First-principles data

When Mg2Mn(PO4)2 [P21/c] is calculated with r2SCAN+U, the average QTAIM charge of Mg is 1.77 e, the average QTAIM charge of Mn is 1.62 e, the average QTAIM charge of P is 3.89 e and the average QTAIM charge of O is -1.62 e.
When tetragonal Pt2MnAl [I4/mmm] is calculated with r²SCAN, the average QTAIM charge of Pt is -1.53 e, the average QTAIM charge of Mn is 1.01 e and the average QTAIM charge of Al is 2.06 e.
When rhombohedral ordered K0.5Li0.5BeCl3 [R-3] is calculated with r2SCAN+rVV10, the average QTAIM charge of K is 0.87 e, the average QTAIM charge of Li is 0.92 e, the average QTAIM charge of Be is 1.72 e and the average QTAIM charge of Cl is -0.87 e.
When Ti6C2ON3 [C2/m] is calculated with r²SCAN, the average QTAIM charge of Ti is 1.80 e, the average QTAIM charge of C is -1.98 e, the average QTAIM charge of O is -1.44 e and the average QTAIM charge of N is -1.80 e.
We ran r²SCAN on Ta2NbRu [P4/mmm] and found that its average QTAIM charge of Ta is 0.54 e, its average QTAIM charge of Nb is 0.18 e and its average QTAIM charge of Ru is -1.27 e.
When tetragonal Ca2Pd4InSi3 [P-4m2] is calculated with r²SCAN, the average QTAIM charge of Ca is 1.44 e, the average QTAIM charge of Pd is -0.97 e, the average QTAIM charge of In is 0.41 e and the average QTAIM charge of Si is 0.20 e.
We ran r²SCAN on tetragonal Sc5Ni2Pd [I4/mcm] and found that its average QTAIM charge of Sc is 1.35 e, its average QTAIM charge of Ni is -2.03 e and its average QTAIM charge of Pd is -2.58 e.
We ran r²SCAN on tetragonal Sr2Rh3CuGa4 [P-4m2] and found that its average QTAIM charge of Sr is 1.39 e, its average QTAIM charge of Rh is -1.04 e, its average QTAIM charge of Cu is -0.27 e and its average QTAIM charge of Ga is 0.15 e.
When hollandite titanium dioxide is calculated with r²SCAN, the average QTAIM charge of Ti is 2.35 e and the average QTAIM charge of O is -1.17 e.
When HfNi5P4 [Immm] is calculated with r²SCAN, the average QTAIM charge of Hf is 1.83 e, the average QTAIM charge of Ni is 0.13 e and the average QTAIM charge of P is -0.62 e.
We ran r²SCAN on tetragonal Sr2PdSn8 [P4/mmm] and found that its average QTAIM charge of Sr is 1.30 e, its average QTAIM charge of Pd is -0.71 e and its average QTAIM charge of Sn is -0.24 e.
When cubic Mg3Ru2 [P4_132] is calculated with r²SCAN, the average QTAIM charge of Mg is 1.47 e and the average QTAIM charge of Ru is -2.21 e.
When Cr2MnAuN [Pmm2] is calculated with r²SCAN, the average QTAIM charge of Cr is 1.05 e, the average QTAIM charge of Mn is 1.02 e, the average QTAIM charge of Au is -1.41 e and the average QTAIM charge of N is -1.70 e.
We ran r²SCAN on orthorhombic PtSi (platinum silicide) [Cmcm] and found that its average QTAIM charge of Pt is -1.45 e and its average QTAIM charge of Si is 1.45 e.
We ran r2SCAN+U on cubic Ba2CoMoO6 [Fm-3m] and found that its average QTAIM charge of Ba is 1.60 e, its average QTAIM charge of Co is 1.44 e, its average QTAIM charge of Mo is 2.86 e and its average QTAIM charge of O is -1.25 e.
When RhAu3Sn6 [P21/c] is calculated with r²SCAN, the average QTAIM charge of Rh is -0.76 e, the average QTAIM charge of Au is -0.81 e and the average QTAIM charge of Sn is 0.53 e.
When Sc2PdCu2 [P4/mbm] is calculated with r²SCAN, the average QTAIM charge of Sc is 1.59 e, the average QTAIM charge of Pd is -1.10 e and the average QTAIM charge of Cu is -1.04 e.
When tetragonal CaMg8Ir4 [I4/mmm] is calculated with r²SCAN, the average QTAIM charge of Ca is 1.35 e, the average QTAIM charge of Mg is 1.44 e and the average QTAIM charge of Ir is -3.22 e.
When tetragonal Sm2Re3Si5 [P4/mnc] is calculated with r²SCAN, the average QTAIM charge of Sm is 1.52 e, the average QTAIM charge of Re is -0.78 e and the average QTAIM charge of Si is -0.14 e.
We ran r²SCAN on triclinic Bi3O2(AsO4)2 [P-1] and found that its average QTAIM charge of Bi is 2.08 e, its average QTAIM charge of As is 2.82 e and its average QTAIM charge of O is -1.19 e.
When tetragonal MgTa4Rh5 [P4/mmm] is calculated with r²SCAN, the average QTAIM charge of Mg is 1.57 e, the average QTAIM charge of Ta is 1.16 e and the average QTAIM charge of Rh is -1.24 e.
We ran r²SCAN on orthorhombic CaBeB14 [Imma] and found that its average QTAIM charge of Ca is 1.44 e, its average QTAIM charge of Be is 1.71 e and its average QTAIM charge of B is -0.23 e.
We ran r²SCAN on rhombohedral Sr3LaPt8 [R3m] and found that its average QTAIM charge of Sr is 1.37 e, its average QTAIM charge of La is 1.60 e and its average QTAIM charge of Pt is -0.71 e.
We ran r²SCAN on rhombohedral YAg3Se3 [R-3] and found that its average QTAIM charge of Ag is 0.29 e, its average QTAIM charge of Y is 1.96 e and its average QTAIM charge of Se is -0.94 e.